First-principles data

Compound & Case & Functional & Remark & Result \\
\hline
a free-standing (101) film of 6 cation layers cut from tetragonal (P42/nmc) Hf0.5Zr0.5O2 & indexed on a 3.6 × 3.6 × 5.2 Å cell, Hf and Zr in alternate planes, with 2 H2O taken up on each face, doped with 2 Gd for Hf and 1 O vacancy per 45 Å² cell, dopants in the middle layers & LDA on r2SCAN+rVV10 geometries & not checked against measurements & solution energy E$_{sol}$ referenced to C-type Gd$_2$O$_3$ and monoclinic HfO$_2$ -0.442 eV per Gd \\
vacuum-separated ZrO$_2$ ($\bar{1}$11) slab containing 6 cation layers and constructed from the monoclinic structure (space group P21/c) & each face with 2 H$_2$O taken up, 2 Gd-for-Zr substitution plus 1 O vacancy per 44 Å² cell, subsurface dopants in the second cation layer & PBEsol on r2SCAN+rVV10 geometries & not checked against measurements & solution energy E$_{sol}$ referenced to C-type Gd$_2$O$_3$ and monoclinic ZrO$_2$ 0.360 eV per Gd \\